Computed values

compound & space group & system & method & remark & substitution energy [eV] \\
\hline
CaTi2O4 & Cmcm & Ba substituting for Ca, 1 in 6 & GGA-PBEsol & - & 1.86 \\
CaIrP (calcium iridium phosphide) & P213, no. 198 & Au_Ir center, 1 of 8 replaced & N12 & - & 0.83 \\
intermetallic K5AuBi2 & R-3m, No. 166 & Rb incorporated on the K sublattice (next to 6 Bi and 8 K), on 1 of 20 sublattice sites & HSE06 hybrid DFT & - & 0.01 \\
Ba2MgAu4Si3 (barium magnesium gold silicide) & P-4m2, no. 115 & Al_Si center (4-fold site), 1 of 12 replaced & SevenNet-l3i5 (machine-learned potential) & - & -0.36 \\
SrMgPdAg & R3m & Pt substituting for Pd, 1 in 8 & GGA-PBEsol & - & -0.35 \\
NbMo3Se6Te2 & P1, no. 1 & Sb_Se center (site 1 of 6), 1 of 12 replaced & PET-MAD-S 1.6 (machine-learned potential) & doubtful: it includes the strain energy of another functional's geometry & 1.59 \\
Sr8RhAu2 intermetallic & C2/m, no. 12 & Ag_Au center, 1 of 6 replaced & optB88-vdW & doubtful: it includes the strain energy of another functional's geometry & 1.21 \\
Ag2SnTe3 (silver tin telluride) & Cc, no. 9 & As_Te center (site 3 of 3), 1 of 18 replaced & PET-OMat-S (machine-learned potential) & - & 0.87 \\
LaIr2Al3 & P6/mmm & Y substituting for La, 1 in 6 & optB88-vdW & doubtful: it includes the strain energy of another functional's geometry & -0.28 \\
TiCu6GeSe8 & I-4m2, no. 119 & Te_Se center (next to 3 Cu and 1 Ti), 1 of 16 replaced & DFT-LDA & doubtful: it includes the strain energy of another functional's geometry & 0.65 \\
Ba2IrCu intermetallic & R3m, no. 160 & Au_Cu center, 1 of 7 replaced & r2SCAN meta-GGA & - & -0.70 \\
Zr2WTi2C5 (zirconium tungsten titanium carbide) & R3m, no. 160 & B_C center (next to 3 Ti and 3 W), 1 of 20 replaced & HSE06 hybrid DFT & - & -0.19 \\
Pt2Si (platinum silicide) & I4/mmm, no. 139 & Rh_Si center, 1 of 8 replaced & MACE-MPA-0 (machine-learned potential) & doubtful & 3.70 \\
SnSb2Te4 & R-3m, no. 166 & As_Sn center, 1 of 4 replaced & r²SCAN+rVV10 & - & 1.47 \\
Rb3LuF6 (rubidium lutetium fluoride) & C2/m, no. 12 & Cl_F center (3-fold site), 1 of 18 replaced & r²SCAN+D3(BJ)-ATM & - & 1.77 \\
Ta2Pt2Se5Te3 & P3m1, no. 156 & Br_Se center (site 5 of 5), 1 of 20 replaced & SCAN+rVV10 & - & 0.20 \\